| Compound | Symmetry | Method | Energy spacing of the two uppermost valence bands [eV] |
|---|---|---|---|
| monoclinic RbNa₂ScCl₆ | C2 | r²SCAN+rVV10 | 0.00 |
| Cs6H2BrF3 | C2/m | r²SCAN+rVV10 | 0.00 |
| monoclinic KPr(CO₃)₂ | C2/c | r²SCAN | 0.20 |
| SbTeI | C2/m | r²SCAN+rVV10 | 0.21 |